DFT results

We ran r2SCAN + Boltzmann transport with a constant mean free path on BaCu₈P₄ [I4/m, no. 87] (r2SCAN lattice parameters and atomic positions) (remark: this method missed its lab check; so anisotropic that a polycrystal's value can lie far from the mean) and found that its Hall carrier concentration nH at 295 K (from the magnitude of the mean RH) is 1.72 ×10²² cm⁻³ and its Hall mobility μH at 295 K per nanometer of mean free path is 1.73 cm2/V·s.
We ran one-shot HSE06 on r2SCAN+rVV10 orbitals and geometries on a vacuum-separated Hf₀.₅Zr₀.₅O₂ (111) slab containing 5 cation planes and constructed from the non-centrosymmetric orthorhombic structure (space group Pca2_1) (c is the polar axis, cation planes alternate between Hf and Zr, per 1×2 cell of 91 Å²: 3 × F⁻ addition on the positive surface, 3 × O-to-F exchange on the negative surface) (remark: not checked against measurements) and found that its bulk energy difference ΔE, parent phase minus monoclinic (P21/c) phase is 66.1 meV per cation and its ionisation energy minus that of the adsorbate-free film (taken from the bulk valence band edge, mean of both sides) is -0.38 eV.
We ran vdW-DF2 on Hf(MeCp)2Me(OMe) adsorbed on Ru(0001), with a full layer of H in fcc hollows (associative (non-dissociative) adsorption at 0.63 nm⁻²) (remark: not checked against measurements) and found that its adsorption energy E_ads (negative = exothermic) is -0.67 eV.
When Pca2_1 Hf₀.₅Zr₀.₅O₂:(La,Al) with 6.25% La and 6.25% Al on the cation sublattice and 3.12% charge-compensating V_O on the O sublattice (zero stress, single Hf₁₄Zr₁₄La₂Al₂O₆₂ SQS cell, homogeneous polarization switching with polar and spacer layers interchanged) is calculated with HSE06 on r2SCAN+rVV10 geometries (remark: the polar phase is strongly distorted; includes an atom's hop to another site), the calculated band gap Eg (at the transition state) is 5.27 eV.